Computed values

* Hf0.5Zr0.5O2(001) thin-film capacitor (monoclinic P21/c phase, Ru(0001) electrodes, short-circuited), 8 cation planes thick, ordered alloy, clamped to the polar phase's lattice, twofold axis a along the polar phase's long axis, hcp Ru strained to fit the film, abrupt single-domain model: RPBE on r2SCAN+rVV10 geometries (remark: not checked against measurements; the electrode is strained by up to 5.9%) energy relative to the same capacitor with a polar film -77 meV per formula unit, part of the energy relative to the polar capacitor that comes from the two interfaces and the field -0.03 J/m²